Formula  Space group  Case  Theory  Substitution energy [eV]
rhombohedral ordered Ta0.25Nb0.75W0.75Mo0.25  R3m  substitutional Hf on the Ta site, on 1 of 4 sublattice sites  DFT (PBEsol)  0.5